First-principles data

When Hf₄NbN₄(001) in #87 (film thickness 6.8 Å) is calculated with MACE-MPA-0 (machine-learned potential), the surface energy per unit area is 1.56 J m-2.
When RbTlCdSe₂(010) in #12 (film thickness 4.4 Å) is calculated with r²SCAN (remark: doubtful: it includes the strain energy of another functional's geometry), the surface energy per unit area is 0.27 J m-2.
We ran r²SCAN on Sc₂W₂C₃(001) in #12 (film thickness 5.2 Å) and found that its surface energy per unit area is 2.31 J m-2.
We ran HISS on ScCr₆Ge₆(101̄1) in #191 (film thickness 11.5 Å) (remark: doubtful: it includes the strain energy of another functional's geometry) and found that its surface energy per unit area is 2.08 J m-2.
When Pt₆Cu₅Al(010) in #65 (film thickness 17.6 Å) is calculated with r2SCAN+SOC (remark: doubtful: it includes the strain energy of another functional's geometry), the surface energy per unit area is 1.99 J m-2.
When TiFePt₂(100) in #139 (film thickness 5.8 Å) is calculated with WC (remark: doubtful: it includes the strain energy of another functional's geometry), the surface energy per unit area is 2.79 J m-2.
We ran PET-MAD-S 1.6 (machine-learned potential) on Ti₂RuSi₂(100) in #127 (film thickness 9.2 Å) and found that its surface energy per unit area is 2.51 J m-2.
When the (111) surface of UGe3 in Pm-3m (4.8 Å film) is calculated with mBEEF (remark: doubtful: it includes the strain energy of another functional's geometry), the surface energy per unit area is 1.43 J m-2.
When Hf₆Si₂P(101̄0) in #189 (film thickness 6.2 Å) is calculated with r²SCAN, the surface energy per unit area is 2.36 J m-2.
We ran SevenNet-0 (machine-learned potential) on CrTi₂ZrN₄(112̄0) in #160 (film thickness 4.6 Å) and found that its surface energy per unit area is 1.96 J m-2.
When Sc₄FeCo₃(100) in #139 (film thickness 6.5 Å) is calculated with GGA-PBEsol, the surface energy per unit area is 2.02 J m-2.
When the (110) surface of CoPt3 in P4/mmm (3.8 Å film) is calculated with MEAM (force field), the surface energy per unit area is 2.27 J m-2.
When Sr₂CaZn₉(100) in #12 (film thickness 4.5 Å) is calculated with HSE (remark: doubtful: it includes the strain energy of another functional's geometry), the surface energy per unit area is 0.66 J m-2.
When SrMnPdAs₂(100) in #119 (film thickness 4.2 Å) is calculated with GGA-PBEsol, the surface energy per unit area is 0.90 J m-2.
When the (001) surface of TaIr in Pmma (4.8 Å film) is calculated with HSE12s (remark: doubtful: it includes the strain energy of another functional's geometry), the surface energy per unit area is 2.30 J m-2.
When the (100) surface of SrAuCuGe2 in I-4m2 (6.5 Å film) is calculated with r2SCAN+SOC, the surface energy per unit area is 0.97 J m-2.